CH₃CH₂CH₂CH₂(a) → CH₃CH₂CH₂CH(a) + H(a) on the Si-terminated (111) face of TiSi₂, Strukturbericht C54 was studied in harmonic transition-state theory on rev-vdW-DF2 (remark: this method missed its lab check on barriers), where its log10 of the forward rate constant in s⁻¹ (200 °C) equals 4.9, its log10 of the forward rate constant in s⁻¹ (300 °C) equals 6.3, its log10 of the forward rate constant in s⁻¹ (400 °C) equals 7.4 and its log10 of the backward rate constant in s⁻¹ (300 °C, per site at unit coverages) equals 9.0. Within transition-state theory on optB88-vdW//r2SCAN+rVV10, RuO4 adsorbed on a full inhibitor layer of N,N-dimethylaniline (bound by PhNMe2 → C8H10N* + ½ H2; 1.9 per nm²), less one molecule per cell, on clean Ru(0001) surface (1.57 nm² periodic slab, gas held at 10 Pa) (remark: not checked against measurements; with estimated vibrations) is found to have a log10 of the equilibrium fractional coverage by the intact molecule, ignoring reactions (250 °C) of 0.0. Within rev-vdW-DF2//r2SCAN+rVV10, the removal of one surface atom as ZrBr4(g) on initially bare monoclinic ZrO2(-111), after replacing 1.5 O per nm² by 2 Br each (1.33 nm² cell) (remark: not checked against measurements; an upper bound) is found to have a removal energy (at the easiest site found, with any ligands taken from the surface) of 7.70 eV. Within r2SCAN+rVV10, the band of the antisymmetric Ge-H stretch of GeH3 bonded to Ge (2 modes per cell) at the reacting site after the step GeH4(g) → GeH3* + H* (at neighbouring atoms of two dimers in one row (bare Ge and bare Ge)) on clean, 2×1-reconstructed (001) face of silicon (slab model with a cell area of 2.4 nm²) (remark: the product may have lower forms) is found to have a harmonic wavenumber (intensity-weighted mean) of 2158 cm-1, an anharmonic wavenumber (Morse estimate) of 2081 cm-1 and a harmonic wavenumber with D in place of H of 1539 cm-1. One Kr atom in amorphous SiBCN with 8% H (modelled as Si28B24N54C8H10) was studied in transition-state theory on PBE0-D3(BJ) on r2SCAN+rVV10 geometries (remark: not checked against measurements; the glass is a bond-switching model; may hold only below about 10^5 Pa; uncertain by an order of magnitude or more; a real film may be far more permeable), where its log10 of the permeability in mol/(m s Pa) (dilute gas, 25 °C, median over 5 cells) equals -49.1. Within r2SCAN + Landauer transport, the hcp Ru(0001) / 7 atomic planes of bcc Ta(110) / hcp Ru(0001) junction (listed from the bottom up, matched at 11:9:11 surface cells, strained by up to 0.1%, each crystal's close-packed rows turned from the last one's by 5° then 5°) (remark: this method missed its lab check on sharp joins of pure metals; an idealized interface) is found to have a specific resistance of 1.28 fΩ m², a mean electron reflection probability of 68.5 % and a Landauer conductance per area of 0.5328 ×10¹⁵ S/m². the reaction MoOF4(g) + 3 CH3CH2OH(g) → Mo(s) + 3 CH3CHO(g) + H2O(g) + 4 HF(g) was studied in RPBE//rev-vdW-DF2 (remark: this method missed its lab check, putting depositions too far uphill), where its electronic reaction energy equals 3.58 eV, its reaction free energy with each gas at 1 bar (200 °C) equals 0.44 eV, its reaction free energy with each gas at 1 bar (300 °C) equals -0.14 eV and its reaction free energy with each gas at 1 bar (400 °C) equals -0.72 eV. Within r²SCAN, an O atom (bonded to 3 In; 3.82 Å from the defect) at an O vacancy holding one H (charge -1; as H on metal; the missing O was bonded to 2 In and 2 Zn; nearest metals In at 1.3 Å, In at 1.7 Å, In at 2.8 Å, Zn at 3.8 Å and Ga at 3.8 Å) in amorphous In-Ga-Zn oxide (In:Ga:Zn = 3:1:2) (remark: such values missed their lab check; a learned potential made the glass; metals trap two of the electrons, and in HSE06 such forms are almost never as stable as charge +1) is found to have a quadrupole coupling C_Q of ¹⁷O of 4.75 MHz and a field-gradient asymmetry η of 0.33. Within r2SCAN with spin–orbit coupling + Boltzmann transport with a constant relaxation time, SrAl2Si2 (P-3m1) (r2SCAN structure) (remark: the same calculation in r2SCAN missed its lab check on Hall coefficients for a constant mean free path; the mean Hall coefficient's sign depends on the scattering that is assumed; so anisotropic that a polycrystal's value can lie far from the mean) is found to have an ordinary weak-field Hall coefficient at 295 K (negative if electron-like) (field along a) of -9.06 ×10⁻¹⁰ m³/C, an ordinary weak-field Hall coefficient at 295 K (negative if electron-like) (field along c) of 9.77 ×10⁻¹⁰ m³/C and an ordinary weak-field Hall coefficient at 295 K (negative if electron-like) (averaged over directions) of -2.78 ×10⁻¹⁰ m³/C. Within TASK on r2SCAN+rVV10 geometries, an MFM capacitor at 0 V (ferroelectric: tetragonal P4mm BaTiO₃ (001), both electrodes: Pt (001)) (17 cation-containing layers, TiO₂ facing the electrodes, film at -1% equibiaxial strain, face-centred cubic Pt strained into registry with it, atomically abrupt, monodomain) (remark: not checked against measurements; sensitive to the k-mesh; carriers spilled into the film in r2SCAN+rVV10, so barriers and fields reflect a pinned band edge, not the interface) is found to have an out-of-plane electric field in the film (negative if it opposes the polarization) of -2.8 MV/cm. An In atom (bonded to 5 O at 2.06 to 2.26 Å) (the higher in coupling of 2 such) in a-InGaZnO₄ cooled at a rate of 3 × 10¹² K/s (quenched sample no. 1, free of defects) was studied in HSE06 on r2SCAN geometries (remark: such values missed their lab check, which had only other elements; a learned potential made the glass), where its quadrupole coupling C_Q of ¹¹⁵In equals 355 MHz. Within r2SCAN + defect scattering theory, off-center H on Si's site in Ni₂Si (Pnma) (remark: not checked against measurements) is found to have a residual resistivity in the dilute limit (averaged over directions) of 15.1 μΩ cm per at.%, a residual resistivity in the dilute limit (along a) of 13.6 μΩ cm per at.%, a residual resistivity in the dilute limit (along b) of 14.7 μΩ cm per at.% and a residual resistivity in the dilute limit (along c) of 16.9 μΩ cm per at.%. Within RPBE//rev-vdW-DF2, dissociation of adsorbed CH₂N into CH₂* and N* on Si-terminated t-MoSi₂(112) (tetragonal) (remark: the surface itself rearranges) is found to have an activation barrier from the adsorbed reactant of 0.89 eV. Within rev-vdW-DF2, the transition-state structure for B diffusing into CoSi(100) (Co/Si termination) (B coverage 1.3 × 10¹⁴ cm⁻², lowest-energy adsorption site ↔ lowest-energy subsurface site no deeper than 2.15 Å) is found to have a largest displacement of a host atom of 0.96 Å and a strain energy of the host lattice of 1.91 eV. The reaction [C2F3O2]* + Hf(NMe2)4 → NMe2* + [C2F3O2]Hf(NMe2)3 (Hf(NMe2)4 = tetrakis(dimethylamido)hafnium) at a full inhibitor layer of CF3COOH (bound by CF3COOH + OH* → C2O2F3* + H2O; 3.4 per nm²) on OH-terminated amorphous SiO₂ (4.1 OH nm⁻²) (1.45 nm² periodic slab model) was studied in r2SCAN+rVV10 (remark: not checked against measurements; a higher saddle may lie on the way; from a constrained structure, not a true saddle; one patch of a glass that a learned potential made; the slab has a lower form), where its transition-state energy (relative to the separated reactants) equals -0.70 eV. Within B2GP-PLYP-D3(BJ)//ωB97X-D3(BJ), the gas-phase dissociative ionization e⁻ + SeMeBr → SeBr + CH3⁺ + 2 e⁻ (remark: not checked against measurements) is found to have a thermochemical threshold energy at 0 K of 12.26 eV.